According to MS-PBEl, La2SeF2Cl2 in #166 has a hole mass (harmonic mean over directions) of 0.996 m_e. According to r²SCAN, LaAlTa2O8 (lanthanum aluminum tantalum oxide) in #3 (remark: doubtful) has a hole mass (harmonic mean over directions) of 2.456 m_e. At the GGA-PBEsol level, the (100) surface of In5PAs4 in #44 (6.4 Å thick) shows an electron affinity of 4.60 eV. At the HSE06 level, the (001) surface of Pd-Ni-Cu compound PdNi4Cu4 in #139 (3.5 Å thick) (remark: doubtful) shows a density of states within about 0.2 eV of the Fermi level of 0.200 states/eV per atom and a spin polarisation near the Fermi level of 1.76 %. At the HSE06 level, the (010) surface of In4PAs3 in #31 (17.1 Å thick) shows a theoretical band gap of 1.15 eV. According to TM, Ca4Ag4Bi3Sb (calcium silver bismuth antimonide) in #6 (remark: doubtful: it includes the strain energy of another functional's geometry) has a formation energy of -0.57 eV per atom. According to HSE12, the (110) surface of Mn-Co compound MnCo4 in #87 (11.6 Å thick) has a density of states within about 0.2 eV of the Fermi level of 0.156 states/eV per atom, a spin polarisation near the Fermi level of 36.22 % and a largest spin moment on one atom of 4.035 μB. According to r²SCAN, the (110) surface of Pt-Ni compound PtNi5 in #123 (3.6 Å thick) has a surface energy of 2.34 J/m². At the r²SCAN level, the (001) surface of Ti2VC2 (titanium vanadium carbide) in #12 (5.5 Å thick) shows a surface energy of 2.61 J/m². At the GGA-PBEsol level, the (11-20) surface of Ta3MoGa2C2 (tantalum molybdenum gallium carbide) in #156 (7.7 Å thick) shows a surface energy of 2.84 J/m². According to GGA-PBEsol, La substituting for Ca in Ca2MnNi3As4 in C222 (1 in 6) has a density of states within about 0.4 eV of the Fermi level of 0.497 states/eV per atom, a spin polarisation near the Fermi level of -2.34 %, a net spin moment of the cell of 10.54 μB and a largest spin moment on one atom of 3.217 μB. According to HSE06, a neutral Te-on-Ta antisite (next to 6 Se) in Ta2W2Se7Te in Pm (24-atom cell, from the pure elements) (remark: doubtful: it includes the strain energy of another functional's geometry) has a formation energy of 5.52 eV. At the r²SCAN level, InAlPSb in P3m1 shows a formation energy of -0.33 eV per atom. According to LDA, the (10-10) surface of LiC6 in P6/mmm (11.2 Å film) has a density of states within about 0.2 eV of the Fermi level of 0.284 states/eV per atom. At the GGA-PBEsol level, the (11-20) surface of KMnSbI6 in #149 (11.3 Å thick) shows an electron affinity of 4.12 eV. According to HSE06, the (100) surface of Ga4NPAs2 in #121 (13.3 Å thick) has a theoretical smallest direct gap of 0.727 eV. According to r²SCAN+rVV10, a neutral Ni interstitial in TlNiGaF6 in P312 (27-atom cell, from the pure elements) has a formation energy of 3.17 eV. According to OFR2, a Fe substitutional on Ag (6-fold site) in Ag4TeO4S in #198 (1/16 substitution) (remark: doubtful: the moment doesn't fit the electron count, so bands are partly filled on this k-mesh) has a net spin moment of the cell of 3.25 μB and a largest spin moment on one atom of 3.030 μB. According to r²SCAN, BaScAuTe3 (barium scandium gold telluride) in #63 (remark: doubtful: it includes the strain energy of another functional's geometry) has a formation energy of -1.30 eV per atom. According to r²SCAN, a neutral La-on-Cu antisite (4-fold site) in La2PdCu3Al4 in P-4m2 (40-atom cell) has a density of states within about 0.4 eV of the Fermi level of 0.573 states/eV per atom. At the MVS level, Mg2NiTe3 (magnesium nickel telluride) in #182 (remark: not the ground state; doubtful) shows a density of states within about 0.4 eV of the Fermi level of 0.493 states/eV per atom. At the MS2 level, a neutral P-on-As antisite in Ga4P3As in #17 (relative to the pure elements, supercell of 32 atoms) (remark: doubtful: it includes the strain energy of another functional's geometry) shows a formation energy of -0.20 eV. According to MACE-MPA-0 (machine-learned potential), the Mn-Fe-Co compound MnFe2Co2 in #2 has a formation energy of 0.04 eV per atom. According to LC-ωPBE, a Pd substitutional on Zn in wurtzite zinc sulphide (1/18 substitution) has a theoretical gap between filled and empty levels of 6.217 eV, a net spin moment of the cell of 2 μB and a largest spin moment on one atom of 1.146 μB. According to r²SCAN, the (001) surface of KAs (potassium arsenide) in #19 (5.8 Å thick) has a surface energy of 0.23 J/m². According to GGA-PBEsol, a neutral Mg-site vacancy in Mg-Pd-Ga-Al compound Mg3PdGa2Al3 in #157 (supercell of 27 atoms) has a density of states within about 0.4 eV of the Fermi level of 0.375 states/eV per atom. At the r²SCAN+rVV10 level, an Al substitutional on Ge (site 2 of 3) in Ge3Sb2SeTe5 in #1 (1/9 substitution) shows a lattice constant a of 4.144 Å, a lattice constant b of 4.145 Å, a lattice constant c of 21.24 Å, a mean distance from the doped site to its 3 nearest neighbours of 2.721 Å and a change in volume per atom of -0.695 %. At the PET-OMat-S (machine-learned potential) level, LaFeIrSi2 (lanthanum iron iridium silicide) in #119 shows a formation energy of -0.84 eV per atom. At the GGA-PBEsol level, a neutral La-site vacancy (next to 3 N and 3 O) in La6CN2O3 in #12 (supercell of 36 atoms) shows a density of states within about 0.4 eV of the Fermi level of 0.206 states/eV per atom. At the r²SCAN+rVV10 level, WMo3S2Se6 in #6 shows a theoretical widest gap near the Fermi level of 0.996 eV and a theoretical gap between filled and empty levels of 0.996 eV. According to mTASK, the (101) surface of TlAlPo2 in #140 (8.1 Å thick) has an ionization potential of 4.77 eV. At the HSE06 level, Zn substituting for Si (site 2 of 3) in La2TiIr3Si4 in C222 (1 in 12) shows a density of states within about 0.4 eV of the Fermi level of 0.517 states/eV per atom.